DFT results

According to HISS, a near-interface Si_C defect in SiO₂/4H-SiC(112̄0) (3.7 Å into the 4H-SiC from interface 2, at a site bonded to 4 Si) (remark: one site in one model; shallow levels aren't counted; includes a wider rearrangement of the stack; its depth differs with its charge) has a q(EF = E_VBM), 4H-SiC of 4 e and a q at EF = E_CBM (4H-SiC) of 0.00 e.